DFT results

1. ordered Al₀.₆In₀.₄As₀.₄Sb₀.₆ (Cm): DFT (PBEsol) directional harmonic mean hole mass ⟨1/mh*⟩⁻¹ 0.106 mₑ, mixing enthalpy with respect to Cm In₅As₂Sb₃ and Cm Al₅As₂Sb₃ 3.899 meV/atom
2. BaPtSn3 (I4mm), neutral Pt vacancy, 25-atom cell: DFT (r2SCAN) mean radial shift ⟨Δr⟩ of the defect's first neighbours (negative if inward) -0.051 Å, largest displacement magnitude among host-lattice atoms 0.074 Å